Calculated properties

compound; space group; system; method; work function [eV]
(100)-oriented AlNi2Sb surface; Pmn21; d_slab = 7.7 Å; DFT (PBE); 4.49